Simulation summary

At the HSE06 on r2SCAN+rVV10 geometries level, WS₂, 6 layers, stacking sequence AbA/BcB/CaC/AbA/BcB/AbA (registry given bottom first, anions in caps) (remark: not checked against measurements) shows a calculated band gap of 1.6 eV.

At the ωB97M-V/SMD//B3LYP-D4 level, the rupture of the Sc–O linkage of Sc(OH)₂(H₂O)–OSi(OH)₃ (a molecular model of scandium silicate) on reaction with HCl in water (explicit solvation by 3 extra waters, 1 molar etchant in preassociated form, bond from metal to entering group formed first) (remark: this method missed its lab check; includes the metal's uptake of water; the metal may hold too few waters; forms with a further bridge, which can be much lower, were left out) shows a Gibbs energy of the reactant complex relative to the separated reactants (25 °C) of -104.6 kJ/mol, a Gibbs energy of the first transition state relative to the separated reactants (Sc-Cl forms, 25 °C) of -74.1 kJ/mol, a Gibbs energy of the first intermediate relative to the separated reactants (with the bond whole and a new group other than water on the metal, 25 °C) of -97.0 kJ/mol, a Gibbs energy of the second transition state relative to the separated reactants (2 H transfers, 25 °C) of -57.4 kJ/mol, a Gibbs energy of the second intermediate relative to the separated reactants (with the bond whole and a new group other than water on the metal, 25 °C) of -72.5 kJ/mol and a Gibbs energy of the third transition state relative to the separated reactants (Sc-O breaks, 25 °C) of -44.9 kJ/mol.

At the DFT-HSE06 level, an O vacancy with added S near the interface of amorphous Al2O3 on amorphous InGaZnO4 (0.4 Å into the amorphous Al2O3 from interface 2) (remark: one site in one model; shallow levels aren't counted; the defect moves or rebonds away from this site; includes a wider rearrangement of the stack; a more oxidized form may be more stable; a charge that is stable in HSE06 wasn't tried in r2SCAN; its depth differs with its charge) shows a stable charge with the Fermi level at the VBM of amorphous InGaZnO4 of 6 e.

According to DFT-HSE06, interstitial N in rutile SnO2 in P42/mnm (in the lowest form on its migration path) (remark: a rival form or path lies close; the supercell may bias an open shell's anisotropy; not checked against measurements) has a lowest principal value of the elastic dipole (positive if it expands the crystal) (charge +1, Fermi level at the valence band top) of -2.3 eV, a middle principal value of the elastic dipole (positive if it expands the crystal) (charge +1, Fermi level at the valence band top) of 15.4 eV and a highest principal value of the elastic dipole (positive if it expands the crystal) (charge +1, Fermi level at the valence band top) of 25.0 eV.

According to rev-vdW-DF2 on r2SCAN+rVV10 geometries, single Ru atom on suspended 1H-MoS₂ monolayer with three S-column vacancies surrounding a single ring (remark: not checked against measurements; assumes that the spin changes freely; leaving the opening costs more) has a barrier to pass through the sheet from its deepest site of 1.10 eV.

At the rev-vdW-DF2 level, atomic iodine on the (0001) surface of ruthenium precovered with 1.9 ethylcyclopentadienyl groups per square nanometer (lateral cell area: 1.59 nm²) shows a net Bader charge on the adsorbate of -0.25 e, a work function change on adsorption of -0.06 eV and a highest harmonic wavenumber of the adsorbate of 117 cm-1.

At the rev-vdW-DF2 level, the band of the antisymmetric La-O stretch of OH bonded to three La (mixed with the bend of OH bonded to three La; 4 modes per cell) on hydroxylated hexagonal La₂O₃(0001) with 10.0 × 10¹⁴ OH per cm² (A_cell = 1.2 nm²) (remark: such values missed their lab check in r2SCAN+rVV10; one of several forms of this termination; less sure, as it couples to atoms that were held) shows a harmonic wavenumber (intensity-weighted mean) of 380 cm-1.

At the r2SCAN+rVV10 level, the reaction Ge-O + CH3OH → Ge-OCH3 + H-O of one molecule with one Ge-O bond in GeO₂ with an amorphous structure (a single typical 1.76 Å bond between the attacked Ge (bound to 4 O) and the leaving O (bound to 2 Ge, bond angle 126°)) (remark: a learned potential made the glass) shows a zero-point correction to the energy of the molecule beside the bond before it reacts (relative to the free gas and the empty glass) of 0.11 eV.

According to DD-PBE0 on HSE06 geometries, Ca on Al's site next to Ge on Al's site in wurtzite AlN in P63mc (charge +1, spin 1/2, about C1 symmetry, nucleus: Ge with 4 N at 1.81 to 1.88 Å, part of the defect, 5.25 Å from the atom with the most spin) has a quadrupole coupling eQVzz/h of ⁷³Ge of 19.1 MHz and a net spin on the atom (in its Voronoi cell) of 0.000 electrons.

At the RPBE on r2SCAN geometries level, Hf diffusion by exchange with a vacancy in OsAl in Pm3̄m, #221 (initial configuration Hf on Os site plus V(Os), ground-state pair has Hf shifted to the Al site) (remark: the same calculation in r2SCAN missed its lab check; an upper bound) shows an activation energy of diffusion at a fixed vacancy concentration of 2.69 eV.

According to r2SCAN+rVV10//rev-vdW-DF2, Ir(CH₂CHCH₂)(ads) → Ir(CH₂CHCH)(ads) + H(ads) on the Ir(100) surface (remark: this method puts whole depositions too far uphill) has a reaction energy (each species adsorbed separately) of -0.39 eV.

At the PBEsol on HSE06 geometries level, a C–Y defect pair (C_O–Y_Zr) in HZO in Pc, #7 (polar orthorhombic phase, Hf and Zr in alternate (001) planes, charge 0, spin 1/2, on the O site with 2 Hf and 1 Zr at a mean 2.11 Å, about C1 symmetry, nucleus: C with 1 O at 1.42 Å, 2 Hf at 2.17 to 2.21 Å, 1 Y at 2.52 Å and 1 Zr at 2.73 Å, part of the defect and with the most spin) (remark: this charge is never the stable one) shows an isotropic ¹³C hyperfine coupling a of 35.2 MHz, an axial ¹³C hyperfine coupling b (A∥ = a + 2b) of 54.0 MHz and a net spin on the atom (in its Voronoi cell) of 0.589 electrons.

At the r2SCAN on r2SCAN+rVV10 geometries level, a surface Y atom (bonded to 6 O, and to Cl of the adsorbate; 0.9 Å below the adsorbate-free surface's top heavy atom) beside reacted MoO2Cl2 (split into ClMoO2 (on O and Y) and Cl (on Y)) on surface-hydroxylated bixbyite-structured Y₂O₃(111) bearing 3.1 bridge-bonded OH per nm² (surface coverage 0.52 nm⁻²) (remark: other products may be lower) shows a Bader charge of Y (ground state) of 2.23 e and a Bader charge of Y (with the core hole, counting its charge) of 2.54 e.

According to PBEsol on r2SCAN geometries, Re migration by the vacancy mechanism in W2C in P-31m (on W's site, paired with a vacancy of W) (remark: the same calculation in r2SCAN missed its lab check) has an activation energy of diffusion at a fixed vacancy concentration of 2.55 eV.

According to LAK on r2SCAN geometries, an In atom (bonded to 6 O; to 5 O without the defect; 3.56 Å from the defect) at interstitial H (charge -1; as a hydroxyl; nearest metals In at 2.6 Å, Ga at 2.7 Å, In at 2.8 Å, Ga at 2.8 Å and In at 2.8 Å) in a-In–Ga–Zn–O with cation ratio In:Ga:Zn = 2:2:1 (remark: such values missed their lab check, which had only other elements; a learned potential made the glass; metals trap two of the electrons, and in HSE06 such forms are almost never as stable as charge +1; includes a lasting rearrangement of the glass; the sign means little, as η is near 1) has a quadrupole coupling C_Q of ¹¹⁵In of -155 MHz.

According to LAK on r2SCAN geometries, an O atom (bonded to 4 In; 3.11 Å from the defect) at interstitial H (charge +1; as a hydroxyl; nearest metals In at 2.6 Å, In at 2.7 Å, In at 2.8 Å, In at 2.9 Å and In at 3.1 Å) in amorphous In-Zn-O with In:Zn = 5:1 (remark: such values missed their lab check; a learned potential made the glass) has a quadrupole coupling C_Q of ¹⁷O of -1.10 MHz.

At the DFT-r2SCAN level, a B–vacancy defect pair (B_Si–V_O) in zircon-type hafnium silicate (charge +1, Cs symmetry, atom: the defect's B, with 3 O as neighbours) shows a single-atom (Einstein) wavenumber (stiffest axis, with all other atoms held) of 1091 cm-1, a single-atom (Einstein) wavenumber (middle axis, with all other atoms held) of 980 cm-1 and a single-atom (Einstein) wavenumber (softest axis, with all other atoms held) of 652 cm-1.

According to r2SCAN ΔSCF on r2SCAN+rVV10 geometries, a Hf atom (bonded to 3 N and 5 C) of intact adsorbed HfCp(NMe2)3 on bare Pt(111) (coverage 0.94 per nm²) (remark: not checked against measurements; less sure for a transition metal in a compound) has a core-level Hf 4f7/2 binding-energy shift (relative to Hf bonded to 3 N and 5 C in gaseous HfCp(NMe2)3, after adding the adsorbate-free surface's work function) of 1.53 eV, an initial-state part of the Hf 4f7/2 shift (relative to Hf bonded to 3 N and 5 C in gaseous HfCp(NMe2)3, after adding the adsorbate-free surface's work function) of 3.74 eV and a final-state (screening) part of the Hf 4f7/2 shift (relative to Hf bonded to 3 N and 5 C in gaseous HfCp(NMe2)3, after adding the adsorbate-free surface's work function) of -2.21 eV.

At the PBEsol on HSE06 geometries level, Ti on Zr's site next to interstitial O in monoclinic ZrO2 in P21/c (charge -1, spin 1/2, about C1 symmetry, nucleus: Zr with 8 O at 2.07 to 2.36 Å, 2.2 Å from the atom with the most spin) (remark: this charge is never the stable one; the isotropic part lacks core polarization) shows an axial ⁹¹Zr hyperfine coupling b (A∥ = a + 2b) of 0.37 MHz.

At the PBEsol ΔSCF on r2SCAN geometries level, a F–H defect pair (F_O–Hᵢ) in α-tin monoxide (charge +2, atom: Sn with 3 O at 2.11 to 2.33 Å and 1 F at 2.48 Å, 2.5 Å from the defect) (remark: such values missed their lab check, which had only other elements) shows a core-level Sn 3d binding-energy shift (relative to the perfect crystal) of 0.55 eV.

According to rev-vdW-DF2, the reaction MoCl5* + Al* → MoCl4* + AlCl* on Mo(110) precovered with 14.3 Al per nm² (1.12 nm² cell) (remark: this method missed its lab check on clean surfaces' barriers; a lower path, on which other bonds change too, may exist; the clean surface's value is doubtful) has an energy of the transition state less that on the clean surface, both relative to the gas of 3.02 eV.

At the binary-encounter-Bethe (BEB) theory on G0W0 levels//ωB97X-D3(BJ) level, gaseous Si(NH2)(NMe2)3 (name: aminotris(dimethylamino)silane) (remark: this method missed its lab check) shows a peak total electron-impact ionization cross section of 32.4 Å².

According to RPBE//r2SCAN+rVV10, the ligand transfer F* + In(CH3)3 → CH3* + InF(CH3)2, which hands CH3 to a top Si atom (originally bonded to 3 O and 1 F) on amorphous SiO₂ (4.1 F nm⁻²) (A = 1.45 nm² per surface cell) (remark: r2SCAN+rVV10 missed its lab check on barriers; one patch of a glass that a learned potential made; the surface is metastable, as it has a lower form) has an activation barrier (from the adsorbed state) of 1.18 eV, a transition-state energy (relative to the separated reactants) of 1.50 eV, a reverse barrier (from the adsorbed products) of 1.18 eV and an overall barrier (largest rise from any state to a later one, desorption included) of 1.50 eV.

At the HSE06 ΔSCF level, an N atom (bonded to 1 H at 1.00 Å and 3 Ga at 1.96 Å; bonded to the added H; 1.4 Å into the GaN from the interface at the Ga face (0001) of GaN) at interstitial H (charge +1; 2.4 Å into the GaN from the interface at the Ga face (0001) of GaN) in a stack of fully strained Al₀.₂₅Ga₀.₇₅N epilayer on GaN(0001) (remark: atoms' shifts narrowly missed their lab check; one small model of the interface; the alloy is an ordered stand-in) shows a core-level N 1s binding-energy shift (relative to the same atom without the defect) of 1.27 eV.